{"compound": "intermetallic SmTh", "space_group": "Fd-3m", "method": "r2SCAN", "density [g/cm³]": 9.73, "states at Fermi level [per eV per atom]": 1.34}
{"compound": "Ba2AuSb2Cl", "space_group": "Pm", "method": "r2SCAN+rVV10", "density [g/cm³]": 6.46, "energy above competing phases [meV/atom]": 214, "cohesive energy [eV/atom]": 3.83, "states at Fermi level [per eV per atom]": 0.05}
{"compound": "BaAl2TeI6", "space_group": "P1", "method": "r2SCAN+rVV10", "density [g/cm³]": 4.35, "cohesive energy [eV/atom]": 3.20}
{"compound": "Ni3ZnGaGe (nickel zinc gallium germanide)", "space_group": "P-6m2", "method": "r2SCAN", "density [g/cm³]": 7.70, "energy above competing phases [meV/atom]": 23, "states at Fermi level [per eV per atom]": 0.46}